Calculations on Sr$_2$BaP$_2$O$_8$ [R$\bar{3}$m, No. 166] (+4.5% (0001) biaxial strain, out-of-plane dimension fixed) with HSE06@PBE yield a calculated electronic band gap of 6.40 eV.